{"compound": "trigonal SrSiV2O8", "space_group": "P-3", "system": "(10-10) surface plane, 9.2 Å film", "method": "HSE", "valence band maximum below the vacuum level [eV]": 9.5}
{"compound": "orthorhombic Ge4SSe3", "space_group": "Cmc21", "system": "2D sheet, 2 layers", "method": "rev-vdW-DF2", "remark": "doubtful", "valence band maximum below the vacuum level [eV]": 4.8}